Simulation summary

crystal & symmetry & case & functional & remark & largest on-site spin moment [μ_B] \\
\hline
NaFeF3 & Pnma & (100) surface, 5.7 Å film & DFT (PBEsol) & doubtful: the result may have an error that comes from the set-up or the analysis & 3.360 \\
cubic NbMnIrAl(110) surface & F$\bar{4}$3m & thickness t = 8.6 Å & HSE06 hybrid DFT & - & 4.223 \\
trigonal rubidium iron molybdate(10$\bar{1}$0) surface & P$\bar{3}$ & thickness t = 14.8 Å & AM05 & not the ground state & 3.966 \\
cubic TiMnIrGe(110) surface & F$\bar{4}$3m & thickness t = 6.3 Å & r2SCAN meta-GGA & doubtful & 3.712 \\